Calculated properties

[LDA] tetragonal Ni2NbHf (space group #123): calculated bandgap = 0.00 eV
[PET-OMat-S (machine-learned potential)] NbWS4, sheet, +1.5% biaxial strain in its plane (remark: without LO-TO splitting): top zone-centre optical mode = 399 cm-1
[PET-OMAD-S (machine-learned potential)] tetragonal SnCoAg2 (space group #129): volume = 16.0 Å^3/atom
[PBEsol] hexagonal ordered Ge1.5Si1.5N4 (space group #174), (0001) in-plane biaxial strain of -3%: electron band mass = 0.42 m₀
[PBE] orthorhombic ordered AlP0.25As0.75 (space group #25): bulk elastic modulus = 71 GPa
[PBEsol] orthorhombic Hf2ScKO6 (space group #38): calculated Eg (direct) = 3.773 eV
[PET-OMAD-S+D3(BJ) (machine-learned potential)] monoclinic PtHfS4 (space group #10), (100) in-plane biaxial strain of +2%: frequency of the lowest Γ-point optical mode (negative values denote imaginary frequencies) = -69.17 cm-1
[revTPSS] orthorhombic Al3TaTi2 (space group #47): D(E) averaged from about 0.2 eV below to about 0.2 eV above EF = 0.623 states/eV per atom
[LDA] rhombohedral TiSiC2 (space group #160) (remark: doubtful: it includes the strain energy of another functional's geometry): formation energy from the elements = -0.08 eV/atom
[GFN1-xTB (tight binding)] monoclinic Ni2PtCoSi4 (space group #6) (remark: doubtful: it relaxed to a cell whose proportions differ from the given one's by over 8%): volume = 14.0 Å^3/atom
[PBEsol] tetragonal ordered Ba1.5Sr0.5ZrSnO6 (space group #107): calculated bandgap = 2.46 eV
[PBEsol] Ir4Cd (space group R-3m): volume = 14.8 Å^3/atom